r2SCAN+rVV10 predicts that cubic LaPd3(100) grown on tetragonal Gd2BiO2(001) has a work of separation of 2.96 J/m², a shortest distance across of 2.68 Å and a contact potential of 0.854 eV.

r2SCAN+rVV10 predicts that hexagonal Pm(0001) grown on cubic Cu(111) has a work of separation of 2.80 J/m², a shortest distance across of 2.70 Å and a contact potential of -1.62 eV.